Simulation summary

[TM] Au₂Ag₂In₃Sn₅ (Fmm2, #42) (remark: doubtful: it includes the strain energy of another functional's geometry): mixing energy relative to AuAgIn₄ and AuAgSn₄ in the P4/mmm structure = -6.623 meV atom⁻¹
[GGA-PBEsol] YSi₂TaO₈ (I4̄m2, #119): lowest optical phonon frequency at Γ (imaginary shown as negative) = 114.9 1/cm, mean high-frequency relative permittivity = 4.181, direction-averaged lattice contribution to the thermal conductivity at 300 K = 13.33 W m-1 K-1, lattice thermal conductivity perpendicular to the c axis at 300 K = 12.56 W m-1 K-1, κL,c(300 K) = 14.88 W m-1 K-1, isotopically pure lattice thermal conductivity κ_pure at 300 K, averaged over x, y and z = 13.35 W m-1 K-1
[DFT-LDA] RhZr2 (I4/mcm): theoretical band gap Eg = 0.00 eV [observed: band gap = 0 eV (a metal, no gap)]
[r²SCAN] MnB (Cmcm, #63): lowest optical phonon frequency at Γ (imaginary shown as negative) = 233.7 1/cm